Formula & Symmetry & Case & Method & Remark & Result \\
\hline
Fe1 In1 Mn1 & #62 & - & HSE06 & doubtful: it relaxed to a cell whose proportions differ from the given one's by over 8% & density of states within about 0.4 eV of the Fermi level 0.382 states/eV per atom; spin polarisation near the Fermi level -30.61 %; largest spin moment on one atom 4.288 μB \\
Re1 S6 Se2 Ta3 & #44 & +3% biaxial (010) strain at constant perpendicular cell length & optB88-vdW & - & density of states within about 0.4 eV of the Fermi level 0.410 states/eV per atom \\